LDA predicts that HfGe<sub>2</sub>SiO<sub>8</sub> in Cmm2, no. 35 has a formation energy from the elements of -2.63 eV atom⁻¹.
r2SCAN gives HfGeO<sub>4</sub> in Pc, no. 7 (remark: doubtful: it includes the strain energy of another functional's geometry) a formation energy from the elements of -2.85 eV atom⁻¹.